Task: estimate the transition-state theory on HSE06-D3(BJ)//r²SCAN+rVV10 result for the reaction O-H* + Hf(NMe2)4 → O-Hf(NMe2)3* + HNMe2 (Hf(NMe2)4 = tetrakis(dimethylamido)hafnium) at a full inhibitor layer of butanethiol (bound by BuSH + OH* → C4H9S* + H2O; 5.2 per nm²) on OH-terminated amorphous InGaZnO4 (6.9 OH nm⁻²) (1.16 nm² surface unit cell, gas-phase pressure of 10 Pa) (remark: not checked against measurements; from a constrained structure, not a true saddle; one patch of a glass that a learned potential made; the slab has a lower form; with estimated vibrations).
Answer: log10 of the rate constant from the adsorbed state in s⁻¹ at 250 °C -41.5